compound  symmetry  theory  energy relative to the C2221 order [meV/atom]
In3PAs2  C222  PBEsol  1.197